Computed values

## Pb3SeTe2 [P4/nmm, tetragonal]
r²SCAN+rVV10 results
remark: doubtful: it includes the strain energy of another functional's geometry
formation energy: -0.5 eV/atom

## Nb3In [P4/mmm, tetragonal], Nb_{In} (q = 0) defect, 32 atoms/cell
r²SCAN results
electronic density of states near the Fermi level (within about 0.4 eV): 0.700 states/eV per atom

## CuAgB2S4 [I-4]
mBJ results
hole conductivity effective mass (directional harmonic mean): 1.358 m_0

## NbGaF6 [Fm-3m]
GGA-PBEsol results
bulk modulus: 18 GPa

## Y6SbTe3S2 (010) [C2/m, monoclinic], slab thickness = 12.3 Å
GGA-PBEsol results
electronic density of states near the Fermi level (within about 0.2 eV): 0.518 states/eV per atom

## CaSn2S5 (110) [P-1, triclinic], slab thickness = 7.7 Å
r²SCAN+SOC results
remark: doubtful: it includes the strain energy of another functional's geometry
surface energy γ: 0.2 J m-2

## NbMo2 (10-10) [P-3m1, trigonal], slab thickness = 7.8 Å
r²SCAN results
work function φ: 3.9 eV

## LaSeO3F [P21/m]
SevenNet-l3i5+D3(BJ) (machine-learned potential) results
formation energy: -2.4 eV/atom

## Ge2SeTe [P21/m], sheet, 2 layers
optPBE-vdW results
remark: doubtful: the cells may differ in a second way, such as a distortion that only some of them made, so their differences needn't come from the stated change
theoretical Eg^dir: 0.476 eV

## ordered InSe0.5S0.5 (100) [Pmn21, orthorhombic], slab thickness = 10.1 Å
HSE results
theoretical Eg^dir: 1.959 eV

## Zr3CuAl3Si2 (10-10) [P-62m, hexagonal], slab thickness = 5.8 Å
HSE results
remark: doubtful: it includes the strain energy of another functional's geometry
surface energy γ: 1.8 J m-2

## Co4AgAl5 (110) [P4/mmm, tetragonal], slab thickness = 8.0 Å
HISS results
work function φ: 4.7 eV

## La2Cr2CSi2 [I4/mmm, tetragonal], Sb_{Si} defect, with 25% antimony
r²SCAN+SOC results
electronic density of states near the Fermi level (within about 0.4 eV): 0.835 states/eV per atom

## WNi2 [P6/mmm], (10-10) surface, 10.5 Å film
AM05 results
electronic density of states near the Fermi level (within about 0.2 eV): 0.940 states/eV per atom

## MgHgS2 [Pna21], (010) surface, 4.1 Å film
TM results
remark: doubtful: it includes the strain energy of another functional's geometry
surface energy γ: 0.4 J m-2

## W6Ag [R-3], (10-10) surface, 6.9 Å film
HSE results
work function φ: 4.7 eV